[GGA-PBEsol] V-Fe-Co-Pd compound VFeCoPd [Pmmm, orthorhombic] (remark: doubtful; without LO-TO splitting): highest optical phonon frequency at Γ = 259 cm-1